Simulation summary

* AlN(0001) with 0.75 ML NH2 + 0.25 ML NH3 on the surface Al atoms, reaction N-H* + MoOCl4 → N-MoOCl3* + HCl, at a gas pressure of 10 Pa, in a 1.00 nm² simulation cell: transition-state theory on rev-vdW-DF2//r2SCAN+rVV10 (remark: this method missed its lab check on sticking probabilities; other bonds change too; the polar slab has an unscreened field) log10 of the reaction probability per collision (250 °C) -5.2
* Si(111):Cl with one Cl per top Si, etch step (*Si)SiCl3 → *SiCl + SiCl2(g) (SiCl2 leaving; once the site has reacted with 2 HCl), 1.15 nm² surface cell: rev-vdW-DF2//r2SCAN+rVV10 (remark: not checked against measurements; includes the strain of a crowded layer) reaction energy (to the adsorbed products, before desorption) -0.16 eV